First-principles data

[r2SCAN's bands fitted to HSE06's (with spin-orbit coupling)] In2O(PO4) (P-1, no. 2): SOC-included HSE06 gap of the input bands = 3.45 eV